{"compound": "ordered In0.25Al0.75P", "space_group": "Pm, no. 6", "method": "PBEsol", "bulk modulus [GPa]": 81}
{"compound": "BaBi2Ca2OSr", "space_group": "I4mm, no. 107", "method": "vdW-DF3-opt2", "bulk modulus [GPa]": 41}
{"compound": "VPd2Ni2", "space_group": "C2/m", "method": "PBEsol", "bulk modulus [GPa]": 223}
{"compound": "Mo2Nb2Ta", "space_group": "I4/mmm, no. 139", "method": "PBEsol", "bulk modulus [GPa]": 224}